Calculated properties

zinc-blende AlN | HSE06@PBE | calculated band gap 4.64 eV [experiment: band gap 5.34 eV (zincblende)]